When rhombohedral Br6CdCs2Sr [#166] is calculated with r2SCAN+rVV10, the crystal density is 4.22 g cm⁻³, the energy relative to competing phases is 34 meV atom⁻¹ and the cohesive energy (E_coh) is 3.24 eV/atom.
We ran r2SCAN+rVV10 on Li5Ir2PdPt2 [P-6m2] and found that its crystal density is 11.45 g cm⁻³, its energy relative to competing phases is 21 meV atom⁻¹, its cohesive energy (E_coh) is 4.38 eV/atom and its DOS at the Fermi level is 0.44 per eV per atom.
We ran DFT (r2SCAN) on orthorhombic AlGeSiTh [#63] and found that its crystal density is 7.47 g cm⁻³, its cohesive energy (E_coh) is 4.95 eV/atom and its DOS at the Fermi level is 0.49 per eV per atom.
When orthorhombic calcium metatantalate (CaTa2O6) [#71] is calculated with DFT (r2SCAN), the crystal density is 7.03 g cm⁻³, the energy relative to competing phases is 63 meV atom⁻¹ and the cohesive energy (E_coh) is 7.12 eV/atom.
When rhombohedral BiInS2 [#166] is calculated with r2SCAN+rVV10, the crystal density is 6.30 g cm⁻³, the cohesive energy (E_coh) is 3.25 eV/atom and the DOS at the Fermi level is 0.011 per eV per atom.
When Pd2AgH2 [I4/mmm] is calculated with DFT (r2SCAN), the crystal density is 9.94 g cm⁻³, the energy relative to competing phases is 24 meV atom⁻¹, the cohesive energy (E_coh) is 3.22 eV/atom and the DOS at the Fermi level is 0.18 per eV per atom.
We ran DFT (r2SCAN) on orthorhombic AlSiZr [#63] and found that its crystal density is 4.79 g cm⁻³, its energy relative to competing phases is 56 meV atom⁻¹, its cohesive energy (E_coh) is 5.26 eV/atom and its DOS at the Fermi level is 0.46 per eV per atom.
When orthorhombic CsHf2LiS5 [#63] is calculated with r2SCAN+rVV10, the crystal density is 4.91 g cm⁻³, the energy relative to competing phases is 29 meV atom⁻¹ and the cohesive energy (E_coh) is 5.23 eV/atom.